Calculated properties

With HSE06-D3(BJ)//r²SCAN+rVV10, we obtain for GeCl4 adsorbed on dehydrated amorphous SiO$_2$ with 1.4 free OH groups per nm² and strained, exposed Si atoms (supercell area of 1.45 nm²) (remark: not checked against measurements; one patch of a glass that a learned potential made; the slab has a lower form) an adsorption energy for molecular (undissociated) adsorption, negative if favorable of -0.72 eV. Calculations on MoCl5 adsorbed on a full inhibitor layer of pyrrole (bound by pyrrole → C4H4N* + ½ H2; 4.7 per nm²) on bare tungsten(110) (supercell area of 1.48 nm²) with optB88-vdW//r²SCAN+rVV10 (remark: not checked against measurements; the adsorbed precursor is ionized, so this holds only at about one per cell) yield an adsorption energy for molecular (undissociated) adsorption, negative if favorable of -2.01 eV. With HSE06-D3(BJ)//r²SCAN+rVV10, we obtain for (cyclopentadienyl)tris(dimethylamido)hafnium adsorbed on a full inhibitor layer of butylphosphonic acid (bound by BuPO3H2 + OH* → PC4H10O3* + H2O; 3.3 per nm²) on a-HfO$_2$ with a surface OH coverage of 6.7 per nm² (supercell area of 1.19 nm²) (remark: not checked against measurements; one patch of a glass that a learned potential made) an adsorption energy for molecular (undissociated) adsorption, negative if favorable of -0.90 eV. Calculations on tricarbonyl(trimethylenemethane)ruthenium adsorbed on a full inhibitor layer of aniline (bound by aniline → C6H6N* + ½ H2; 1.9 per nm²) on bare Ru(0001) (1.57 nm² cell) with optB88-vdW//r²SCAN+rVV10 (remark: not checked against measurements) yield an adsorption energy for molecular (undissociated) adsorption, negative if favorable of -3.19 eV. With ωB97M-V//r²SCAN+rVV10, we obtain for Mo(CO)6 adsorbed on a full inhibitor layer of pivalic acid (bound by tBuCOOH + NH2* → C5H9O2* + NH3; 3.4 per nm²) on amorphous Si3N4 with 4.3 NH2 and 4.3 NH per nm² (1.16 nm² cell) (remark: not checked against measurements; one patch of a glass that a learned potential made; the slab has a lower form) an adsorption energy for molecular (undissociated) adsorption, negative if favorable of -0.42 eV.